Within r2SCAN+rVV10//rev-vdW-DF2, the elementary step SiHF3* + * → SiF3* + H* on tetragonal WSi2(112) with Si termination (remark: not checked against measurements) is found to have a reaction energy for separately adsorbed reactants and products of -1.26 eV.